First-principles data

[ωB97M-V//ωB97X-D3(BJ)] breakup of the free negative ion BFBr2⁻ into BFBr and Br⁻ fragments (remark: not checked against measurements): dissociation energy at 0 K = 1.49 eV
[B3LYP-D4/C-PCM with no outer waters] [Ni(C5H10NO2S)(H2O)3]⁺ cation in water, octahedral, triplet, ligand bound by 1 amine N, 1 carboxyl O and 1 thioether S; ligand, in any protonation state: L-methioninate: d(Ni–O_carboxyl) = 2.050 Å, bond length d(Ni–N) to the amine donor = 2.060 Å, bond length from Ni to the ligand's thioether S = 2.448 Å, length of the shortest Ni–OH₂ bond = 2.115 Å, longest Ni–water bond distance = 2.150 Å
[B2GP-PLYP-D3(BJ)//ωB97X-D3(BJ)] gas-phase dissociative ionization e⁻ + SiH3(vinyl) → SiH3 + C2H3⁺ + 2 e⁻ (remark: not checked against measurements): reaction threshold energy from thermochemistry at 0 K = 12.63 eV
[TASK] an O vacancy near the interface of amorphous Al2O3 on amorphous InGaZn4O7, 1.0 Å into the amorphous InGaZn4O7 from interface 1 (remark: one site in one model; shallow levels aren't counted; a lower structure may be missing): stable charge state at the VBM of amorphous InGaZn4O7 = 2 e, defect charge state with the Fermi level at the conduction band edge of amorphous InGaZn4O7 = 0.00 e
[ωB97M-V/SMD//B3LYP-D4 with 12 explicit outer waters] the aqueous equilibrium [VO2(OH)2]⁻ + C2H5NO2 ⇌ [VO2(C2H4NO2)(OH)]⁻ + H2O, ligand, in any protonation state: glycinate (remark: not checked against measurements, and ωB97M-V/SMD's mean absolute error on binding constants is 1.8 log units): log10(Keq) at T = 25 °C = -1.8, ΔG°_rxn(25 °C) = 10.3 kJ/mol
[hybrid DFT (HSE06)] 4H-SiC, nearest-neighbor P_C–V_C pair, 4H polytype, charge 0, spin 1/2, on the hexagonal site of C and the quasi-cubic site of C, about Cs symmetry, nucleus: C with 4 Si at 1.88 to 1.92 Å, 1.92 Å from the atom with the most spin, mean of 2 alike (remark: this charge is never the stable one): ¹³C hyperfine tensor eigenvalue with the smallest absolute value = 26.6 MHz, ¹³C hyperfine principal value A2 (intermediate in magnitude) = 27.0 MHz, ¹³C hyperfine tensor eigenvalue with the largest absolute value = 48.6 MHz, part of the ¹³C hyperfine constant a_iso due to core-electron spin polarization = -7.48 MHz
[PBEsol on rescaled r2SCAN geometries] TiSi2 (Fddd), point defect B_i, B at the most stable site, with 4 Si and 2 Ti neighbors, relative to α-rhombohedral boron (remark: not checked against measurements): heat of solution without zero-point correction = 0.62 eV
[CCSD(T)//ωB97X-D3(BJ)] gas-phase dissociative ionization e⁻ + SnH3(vinyl) → SnH2(vinyl) + H⁺ + 2 e⁻ (remark: not checked against measurements): reaction threshold energy from thermochemistry at 0 K = 16.80 eV
[ωB97X-D3(BJ)] intermediate of the gas-phase ligand exchange Cu(Me-amd) + AlCl3 → CuCl + Al(Me-amd)Cl2, singlet, with both the old and the new bonds; Me-amd: N,N'-dimethylacetamidinate: aluminum–nitrogen distance for the bond that the reaction forms = 1.88 Å, bond order (Mayer) of the Al–N bond formed on going from reactants to products = 0.83
[rev-vdW-DF2] breakdown of Si(CH3)(OH) already adsorbed on molybdenum (110) into SiCH3* and OH*: Si–O distance in the transition state, breaking bond = 2.44 Å, modulus of the imaginary harmonic frequency of the transition structure on a rigid slab = 143 cm^-1, transition-state net Bader charge of the adsorbate = -0.58 e, ΔZPE‡ (forward) = -0.03 eV
[PBEsol on HSE06 geometries] β-Si3N4, point defect C_Si, charge -3, spin 1/2, about C1 symmetry, nucleus: Si with 4 N at 1.71 to 1.74 Å, 2.53 Å from the atom with the most spin (remark: this charge is never the stable one; the isotropic part lacks core polarization): Fermi-contact hyperfine coupling a for silicon-29 = -61.9 MHz, ²⁹Si dipolar hyperfine coupling T (A∥ = a_iso + 2T) = -3.59 MHz
[a collision-limit estimate on ωB97M(2)//PBE0-D3(BJ)] gas-phase reaction Se(NH2)2 → Se(NH2) + NH2 (remark: not checked against measurements): upper limit of log10 k∞ (k∞ in s⁻¹) at 200 °C = -7.5, upper limit of log10 k∞ (k∞ in s⁻¹) at 300 °C = -3.0, upper limit of log10 k∞ (k∞ in s⁻¹) at 400 °C = 0.2
[optB86b-vdW] antiparallel bilayer of CdI2-type ZnCl2 on H-MoTe2 in AbA BaC stacking, stacking written from the bottom layer up, anion sites capitalized, lattice mismatch fully accommodated by strain (remark: not checked against measurements): ΔV (top vacuum − bottom vacuum) = 128.9 mV, frequency of the shearing vibration between rigid layers = 15.4 cm^-1, rigid-layer LBM frequency = 30.8 cm^-1
[hybrid DFT (HSE06)] ZB InAs, point defect Ag_In (remark: this charge state isn't settled): distance between Ag and its nearest neighbor As in the 0 charge state = 2.54 Å, Δr(Ag) from the lattice site, q = 0 = 0.05 Å, distance between Ag and its nearest neighbor As in the -1 charge state = 2.54 Å, Δr(Ag) from the lattice site, q = -1 = 0.03 Å
[r2SCAN+rVV10//rev-vdW-DF2] Co–acac bond cleavage in Co(acac)2 adsorbed on Co(0001) yielding surface-bound Co(acac) and acac fragments, acac: acetylacetonate (remark: the same calculation in rev-vdW-DF2 missed its lab check; its magnetic state may differ from rev-vdW-DF2's; may be bound too weakly, as this method favours another spin; it probably has a faster way to split; only an estimate, as no saddle converged): transition-state energy relative to the adsorbed reactant = 0.97 eV, Ea,app (from the gas-phase reactant) = -1.66 eV
[optB88-vdW//rev-vdW-DF2] CH3C* dissociation into CH3* and C* on Ru(10-11) (remark: the same calculation in rev-vdW-DF2 missed its lab check): transition-state energy relative to the adsorbed reactant = 1.34 eV
[ωB97M-V//ωB97X-D3(BJ)] SbF2Br⁺ → Br⁺ + SbF2 in the gas phase (remark: not checked against measurements): dissociation energy at 0 K = 4.07 eV
[DFT (PBEsol)] Pca2₁ ZrO2 with 6.25% B on cation sites, compensated by vacancies on 1.56% of O sites, 0 GPa, Zr30B2O63 quasirandom supercell, single configuration (remark: not checked against measurements): a-axis lattice parameter = 5.252 Å, b-axis lattice parameter = 5.037 Å, unit-cell dimension along the c axis = 5.078 Å
[LAK on r2SCAN geometries] Sn-substituted ZnO (P63mc, Zn-site dopant fraction 6.25%, dopant concentration 2.6×10²¹ cm⁻³), neutral dopants in a periodic supercell, undoped r2SCAN lattice parameters, without SOC (remark: not checked against measurements): change in energy with doping of the lowest level arising from valence band edge splitting = -0.504 eV, Bloch spectral weight of the lowest level of the split VBM = 8 %, valence band edge shift due to doping (second split component from the bottom) = 0.073 eV, spectral weight w of the second-lowest-lying state split from the VB edge = 74 %
[DFT (r2SCAN)] amorphous InGaZnO4 quenched at 270 K/ps, O atom (bonded to 1 In and 3 Zn; 3.54 Å from the defect) at interstitial H (charge +1; as a hydroxyl; nearest metals Zn at 2.5 Å, Zn at 2.5 Å, In at 2.7 Å, Ga at 3.0 Å and Ga at 3.0 Å) (remark: not checked against measurements; a learned potential made the glass; without the cell's charged background, about 0.2 eV higher per unit of positive charge; with the core hole its sign may differ): O 1s XPS binding energy shift (initial-state approximation) referenced to the mean of all O sites in the defect-free film = 0.39 eV, initial-state oxygen 1s core-electron binding energy minus that of the same atom without the defect = 0.26 eV
[scalar-relativistic Hartree-Fock] an isolated pair of neutral Ge and Nb atoms, lowest electronic state found, relative to the separate atoms (remark: not checked against measurements): interaction energy ΔE_int at 0.3 Å = 8347.3 eV, interaction energy ΔE_int at 0.35 Å = 5635.3 eV, interaction energy ΔE_int at 0.4 Å = 3896.3 eV, interaction energy ΔE_int at 0.45 Å = 2793.1 eV, interaction energy ΔE_int at 0.5 Å = 2070.8 eV, interaction energy ΔE_int at 0.6 Å = 1103.1 eV
[rev-vdW-DF2//r2SCAN+rVV10] HfF4 in amorphous form, ligand transfer F* + SiCl4 → Cl* + SiFCl3, which hands Cl to a top Hf atom (originally bonded to 6 F), periodic surface cell, 1.39 nm² in area (remark: r2SCAN+rVV10 missed its lab check on barriers; one site of one small amorphous model): intrinsic activation energy (relative to the adsorbed reactant) = 0.71 eV, ETS relative to the separated reactants = 0.31 eV, activation energy of the reverse reaction, measured from the adsorbed products = 0.82 eV, overall barrier height with desorption, max(Ej − Ei) for state j after state i = 0.71 eV
[r2SCAN + a Boltzmann size-effect model] CsCl-type ZnAu, (110) single crystal, transport along [001], fully diffuse surface scattering (p = 0) (remark: not checked against measurements; its bulk resistivity comes from a calculation that missed its lab check; the phonons aren't converged; the lattice has imaginary phonons at 295 K in one or more functionals): resistivity of a 5 nm wide square wire at 295 K = 27.9 μΩ-cm, resistivity of a 10 nm wide square wire at 295 K = 19.4 μΩ-cm, resistivity of a 20 nm wide square wire at 295 K = 14.9 μΩ-cm
[r2SCAN-D4//ωB97X-D3(BJ)] gaseous MoCpCl2⁻, triplet, anion of: dichloro(cyclopentadienyl)molybdenum: electronic energy of the quintet relative to the triplet = 0.28 eV
[TASK on r2SCAN+rVV10 geometries] short-circuited metal-insulator-metal stack (metal: Pt(111), insulator: wurtzite Al0.67Sc0.33N(0001)), 8 cation planes thick, ordered alloy with zigzag chains of the rarer cation, at +1% biaxial strain, fcc Pt strained to fit the film, abrupt single-domain model (remark: not checked against measurements): out-of-plane electric field in the film (negative when opposite to the polarization) = 1.3 MV/cm
[optB88-vdW//rev-vdW-DF2] Si2Cl6* → SiCl2SiCl3* + Cl* on Co-precovered, Si-terminated CoSi2(111) (2.7 Co/nm²), slab area 1.12 × 10⁻¹⁴ cm² per cell (remark: the same calculation in rev-vdW-DF2 missed its lab check on clean surfaces' barriers; an adsorbate has partly split; DFT didn't follow the whole path; the saddle is mainly another motion than the bond's breaking): ETS − E(separately adsorbed products) = 1.66 eV
[PBEsol (partly with r2SCAN force constants) + T-matrix and Boltzmann transport] corundum (Al2O3), point defect Ge_Al, direction-averaged, q = -1, n_def = 1e20 cm⁻³, carrier-phonon scattering not included (remark: the same calculation in r2SCAN missed its lab check on dopants that give free carriers; the defect's scattering is probably a little low): lattice contribution to thermal conductivity at room temperature including boundary scattering with Lb = 20 nm = 10.3 W m⁻¹ K⁻¹, lattice contribution to thermal conductivity at room temperature including boundary scattering with Lb = 100 nm = 15.6 W m⁻¹ K⁻¹, lattice contribution to thermal conductivity at room temperature including boundary scattering with Lb = 1000 nm = 22.2 W m⁻¹ K⁻¹
[HSE06 on r2SCAN geometries] amorphous mixed oxide of indium, gallium and zinc in the atomic proportions 1:1:4, O atom (neighbours In at 2.05 Å (which has 4 O), In at 2.25 Å (6 O), In at 2.27 Å (6 O), Zn at 2.28 Å (4 O); 1.96 Å from the defect) at an O vacancy (charge +2; the missing O was bonded to 1 In and 3 Zn; nearest metals Zn at 1.9 Å, Zn at 2.1 Å, In at 2.2 Å, Zn at 2.5 Å and Zn at 3.6 Å) (remark: such values missed their lab check; a learned potential made the glass): electric quadrupole coupling constant C_Q of the O-17 nucleus = 2.79 MHz, asymmetry parameter of the nuclear quadrupole interaction = 0.76
[r2SCAN on r2SCAN+rVV10 geometries] bare m-ZrO2(-111) surface, O atom (in HO2; bonded to H and O, and to Zr of the surface) of reacted H2O2 (split into HO2 (on Zr) and H (on O)), θ = 0.75 nm⁻² (remark: other products may be lower; less sure, as electrons probably drifted into a level that the hole pulls down): atoms-in-molecules (AIM) charge on O with the core vacancy present and its charge counted = -0.52 e, adsorbate's uptake of Bader electrons in response to core ionisation (overstates the charge transfer) = 0.40
[HSE06+rVV10 on r2SCAN+rVV10 geometries] lone palladium (Pd) atom on free-standing monolayer h-BN with an isolated B vacancy, lattice stretched 6% in both in-plane directions (remark: the same calculation in r2SCAN+rVV10 missed its lab check): adsorption energy at the most stable site, relative to the isolated atom (positive = bound) = 5.67 eV, energy at the penetration transition state, referenced to the free atom = -5.11 eV, energy change from an adatom on the pristine sheet to the most stable site = -4.39 eV, transition-state energy of through-layer migration, adatom on the pristine layer as reference = -3.83 eV
[CCSD(T)//ωB97X-D3(BJ)] gas-phase electron-impact dissociative ionization HfH + e⁻ → H⁺ + Hf + 2e⁻ (remark: not checked against measurements; an atom's spin-orbit lowering may be too small): reaction threshold energy from thermochemistry at 0 K = 16.40 eV
[DFT (r2SCAN)] amorphous mixed oxide of indium, gallium and zinc in the atomic proportions 1:3:2, O atom (bonded to 1 In, 2 Ga and 1 Zn; 3.22 Å from the defect) at an O vacancy (charge +2; the missing O was bonded to 2 In and 1 Ga; nearest metals Ga at 2.0 Å, Ga at 2.4 Å, In at 2.4 Å, In at 3.0 Å and Ga at 3.0 Å) (remark: not checked against measurements; a learned potential made the glass; includes a lasting rearrangement of the glass; without the cell's charged background, about 0.2 eV higher per unit of positive charge; with the core hole its sign may differ): O 1s XPS binding energy shift (initial-state approximation) referenced to the mean of all O sites in the defect-free film = 1.08 eV, initial-state oxygen 1s core-electron binding energy minus that of the same atom without the defect = 0.11 eV